Fe(SO$_4$)$_2$ [P1]; r2SCAN+U; E$_{VBM}$ − E$_{VBM}$(opposite spin) 0.21 eV; energy separation between the spin-up and spin-down conduction band minima 1.87 eV